With hybrid DFT (HSE06), we obtain for the complex formed by Si replacing Hf and C replacing O in Hf1 O2 [No. 29] (energetically preferred configuration in each charge state) (remark: not checked against measurements) a minimum eigenvalue of the elastic dipole tensor P(q = +2), electron chemical potential at the VBM (positive for a defect that expands the host) of -13.7 eV, an elastic dipole tensor, middle principal component, q = +2, EF at VBM, positive if the defect expands the lattice of -4.3 eV and a most positive principal value of the elastic dipole tensor for charge state +2, Fermi level pinned at the VBM (positive for an expansive defect) of 18.6 eV.
Calculations on B on Si's site next to a vacancy of Si in 4H-SiC [P63mc] (in the lowest form on its migration path) with DFT (PBEsol) (remark: a rival form or path lies close; the pair may not be bound; the supercell may bias an open shell's anisotropy; not checked against measurements) yield a minimum eigenvalue of the elastic dipole tensor P(q = -2), electron chemical potential at the VBM (positive for a defect that expands the host) of -10.4 eV, an elastic dipole tensor, middle principal component, q = -2, EF at VBM, positive if the defect expands the lattice of -5.9 eV and a most positive principal value of the elastic dipole tensor for charge state -2, Fermi level pinned at the VBM (positive for an expansive defect) of -1.1 eV.
With DFT (r2SCAN), we obtain for an interstitial Fe atom in wurtzite GaN (in the energetically most favorable arrangement on its migration route) (remark: the supercell may bias an open shell's anisotropy; not checked against measurements) a minimum eigenvalue of the elastic dipole tensor P(q = +2), electron chemical potential at the VBM (positive for a defect that expands the host) of 15.4 eV, an elastic dipole tensor, middle principal component, q = +2, EF at VBM, positive if the defect expands the lattice of 19.5 eV and a most positive principal value of the elastic dipole tensor for charge state +2, Fermi level pinned at the VBM (positive for an expansive defect) of 19.5 eV.
Calculations on the complex formed by an interstitial H atom and the Al vacancy in 2H-AlN (energetically preferred configuration in each charge state) with DD-r2SCAN (remark: the spin is unsure; not checked against measurements) yield a lowest eigenvalue of the elastic dipole tensor in charge state 0 (positive for lattice expansion) of 4.8 eV, a middle principal value of the elastic dipole tensor Pij at q = 0 (positive = expands the crystal) of 5.2 eV and a highest principal component of the elastic dipole tensor, P_max (charge state 0, positive for expansion of the host) of 6.2 eV.
With DFT (r2SCAN), we obtain for an oxygen divacancy in β-Ga2O3 [No. 12] (energetically preferred configuration in each charge state) (remark: not checked against measurements) a lowest eigenvalue of the elastic dipole tensor in charge state 0 (positive for lattice expansion) of -20.0 eV, a middle principal value of the elastic dipole tensor Pij at q = 0 (positive = expands the crystal) of -2.8 eV and a highest principal component of the elastic dipole tensor, P_max (charge state 0, positive for expansion of the host) of 1.1 eV.
With DFT (r2SCAN), we obtain for substitutional Zn in Si-I (energetically preferred configuration in each charge state) (remark: the spin is unsure) a lowest eigenvalue of the elastic dipole tensor in charge state 0 (positive for lattice expansion) of -1.5 eV, a middle principal value of the elastic dipole tensor Pij at q = 0 (positive = expands the crystal) of -0.6 eV and a highest principal component of the elastic dipole tensor, P_max (charge state 0, positive for expansion of the host) of 5.9 eV.
Calculations on Mg on Al's site next to a vacancy of Al in theta-Al2O3 [C2/m] (in the lowest form on its migration path) with DFT (r2SCAN) (remark: a rival form or path lies close; the pair may not be bound; not checked against measurements) yield a minimum eigenvalue of the elastic dipole tensor P(q = -4), electron chemical potential at the VBM (positive for a defect that expands the host) of -7.1 eV, an elastic dipole tensor, middle principal component, q = -4, EF at VBM, positive if the defect expands the lattice of 8.1 eV and a most positive principal value of the elastic dipole tensor for charge state -4, Fermi level pinned at the VBM (positive for an expansive defect) of 18.4 eV.